Task: estimate the GGA-PBE result for body-centered cubic Sr.
Answer: Voigt-Reuss-Hill Poisson ratio ν_VRH 0.279
When Sr (α (A1), Fm-3m) is measured, the Poisson's ratio is 0.28 (298 K).

Q: What does PET-OMat-S (machine-learned potential) give for Ni2Pt (Immm, no. 71)?
A: The enthalpy of formation is -0.1 eV/atom.

Q: What does GGA-PBEsol give for AuF4Na (I4/mcm, no. 140)?
A: The relative permittivity ε_r (electronic contribution, averaged over directions) is 2.547, the orientationally averaged refractive index in the long-wavelength limit is 1.596 and the signed birefringence (n_ε − n_ω) is 0.043.

Task: estimate the GFN1-xTB (tight binding) result for CuPt-ordered Ga2PAs (R3m).
Answer: cell volume per atom 23 Å³ per atom

Task: estimate the RPBE result for CoRh (P-6m2, no. 187).
Answer: DOS near E_F (about ±0.2 eV) 1.086 states/eV per atom, mean Fermi velocity ⟨v_F⟩ 3.633 10⁵ m/s, spin polarization near the Fermi level -26.07 % and highest spin moment of any atom 1.974 μB

Task: estimate the r²SCAN result for a neutral vacancy on the Li sublattice in Nowotny–Juza LiPZn (24-atom cell) (remark: doubtful).
Answer: net spin magnetisation per cell 0.406 μB and highest spin moment of any atom 0.032 μB

Q: What does GGA-PBEsol give for Zn substituting for Ga (4-fold site) in AlGa2InO6 (Cm, no. 8) (1 in 6) (remark: doubtful: a missing or small moment may come from starting with too little spin, or none)?
A: The net spin magnetisation per cell is 0.000 μB and the highest spin moment of any atom is 0.000 μB.

Q: What does PBE0@PBE give for the (100) surface of matlockite-type SrFBr (P4/nmm) (4.2 Å film)?
A: The electron affinity is 1.7 eV.

Task: estimate the SevenNet-0 (machine-learned potential) result for Ti3AlO6 (R3).
Answer: incompressibility 190 GPa

Task: estimate the GGA-PBE result for Cd substituting for Al in a sheet of AlCl3 (1 in 8).
Answer: workfunction 7.7 eV

Q: What does r2SCAN+SOC give for Nb3WSi8 (Immm)?
A: The DOS near E_F (about ±0.4 eV) is 0.262 states/eV per atom.

Task: estimate the r²SCAN result for Ge substituting for Ga in AlGa3Sb4 (P-43m) (1 in 12).
Answer: length of lattice vector a 6.168 Å, average nearest-neighbor distance at the 4-coordinate dopant site 2.719 Å and relative change in volume per atom 0.964 %

Q: What does GGA-PBEsol give for the (001) surface of ZrGe (Fm-3m) (21.6 Å film)?
A: The surface energy σ is 1.1 J/m^2.

Q: What does BLYP give for ordered Ta0.5Nb0.5N (Pmm2, no. 25)?
A: The DOS near E_F (about ±0.2 eV) is 0.089 states/eV per atom.

Q: What does GGA-PBE give for Ni2SiGe (Pmc21)?
A: The cell volume per atom is 13 Å³ per atom.

Q: What does GGA-PBE give for the (100) surface of B3Ir2 (C2/m, no. 12) (20.9 Å film)?
A: The mean nearest-neighbor separation is 1.988 Å, the z_max − z_min of the slab's atomic positions is 19.49 Å and the minimum atomic pair distance r_min is 1.732 Å.

Q: What does SevenNet-l3i5 (machine-learned potential) give for the (100) surface of MgMnGe (P4/nmm) (3.9 Å film)?
A: The surface energy σ is 1.0 J/m^2.

Q: What does HSE give for the (111) surface of cubic Ag2O (Pn-3m, no. 224) (5.4 Å film)?
A: The calculated smallest valence-to-conduction band gap at the same k-point is 1.595 eV.
When bulk Ag2O (Pn-3m) is measured, the band gap is 1.46 eV.

Task: estimate the PBE0@PBE result for the (11-20) surface of ordered Ga0.5Al1.5O3 (R-3, no. 148) (9.7 Å film).
Answer: IP 9.1 eV

Q: What does r²SCAN give for cubic GaMo4Se8?
A: The calculated bandgap energy is 0.0 eV.

Q: What does GGA-PBEsol give for the (11-20) surface of TaNb2N3 (P-6m2) (8.8 Å film)?
A: The calculated bandgap energy is 0.0 eV.

Task: estimate the GGA-PBEsol result for Ga substituting for Ge in a sheet of GeBiSbTe4 (1 in 4) (remark: doubtful).
Answer: workfunction 4.9 eV

Task: estimate the WC result for SnGe (P-6m2).
Answer: DOS near E_F (about ±0.2 eV) 0.040 states/eV per atom

Q: What does GGA-PBE give for the (11-20) surface of Al2NP (P3m1, no. 156) (3.5 Å film)?
A: The IP is 5.7 eV.

Task: estimate the GGA-PBE result for the (110) surface of SeZn (4.1 Å film).
Answer: surface energy σ 0.2 J/m^2
In experiments on it, the surface energy is 0.6 J/m² ((110) face, fracture energy, fracture experiments).

Task: estimate the GGA-PBEsol result for the (11-20) surface of PbSeSnTe (R3m, no. 160) (8.7 Å film).
Answer: electron affinity 3.9 eV

Q: What does GGA-PBE give for Rb substituting for Cs in tetragonal CsO2 (1 in 8)?
A: The substitution energy is 0.1 eV.

Task: estimate the r²SCAN result for Cd substituting for Cu (site 1 of 2) in Cu3PTe4 (I-42m, no. 121) (1 in 12).
Answer: substitution energy -0.2 eV

Q: What does GGA-PBE give for Sb substituting for Sn in C2GeSi2Sn (I-4m2, no. 119) (1 in 5)?
A: The substitution energy is 1.1 eV.

Task: estimate the HSE result for the (110) surface of CdTe (7.0 Å film).
Answer: electron affinity 3.4 eV
When CdTe (zinc blende, F-43m) is measured, the electron affinity is 4.28 eV (300 K).

Task: estimate the GGA-PBEsol result for Y4O4TeSe (Cmmm) (remark: doubtful: the cell and its end members may not have kept one structure).
Answer: Y2O2Te–Y2O2Se mixing energy (I4/mmm endmembers as reference) 5.821 meV per atom

Q: What does GGA-PBE give for the (11-20) surface of Mo2C (P-3m1) (4.6 Å film)?
A: The DOS near E_F (about ±0.2 eV) is 0.958 states/eV per atom.